* β-Ga2O3 (C2/m): r2SCAN+rVV10 with independent particles and HSE06's gap, at long wavelengths independent-particle birefringence Δn in the long-wavelength limit 0.023, independent-particle refractive index in the long-wavelength limit 1.86; vs measured: refractive index 1.95 (β, at 589 nm)